Computed values

According to r2SCAN+SOC, Ti3InAl2 [P4/mmm] has a formation enthalpy of -0.39 eV/atom. At the PET-MAD-S 1.6 (machine-learned potential) level, LaPtAu3 [Imm2] shows a maximum zone-centre phonon frequency ω_max of the modelled cell of 178.8 1/cm. According to HSE12s, In2GaP2Sb [Cm] has a calculated energy band gap of 0.65 eV. At the PET-OMAD-S (machine-learned potential) level, the (100) surface of In2Ga2AlAs5 [I-4m2] (4.1 Å film) shows a surface formation energy of 0.53 J m⁻². At the r2SCAN+D3(BJ)-ATM level, a neutral bromine interstitial in CsSn2Br5 [Fmmm] (32-atom supercell, referenced to the pure elements) (remark: doubtful: it includes the strain energy of another functional's geometry) shows an E_f of 0.77 eV. According to r2SCAN meta-GGA, cobalt substituting for ruthenium in La4RuZn2 [C2/m] (substituted fraction x = 1/4) has a lattice parameter a of 11.65 Å, a length of lattice vector b of 5.275 Å, a c-axis lattice parameter of 7.886 Å, a mean dopant–neighbour distance over the 8 closest atoms of 2.874 Å and a ΔV_atom/V_atom of -0.590 %. According to HSE12, TiCoAl [Cmcm] has a calculated energy band gap of 0.00 eV. At the HSE06 hybrid DFT level, gallium substituting for boron in Mg3BN3 [P4/mmm] (substituted fraction x = 1/8) shows a calculated highest occupied to lowest unoccupied eigenvalue gap of 1.016 eV.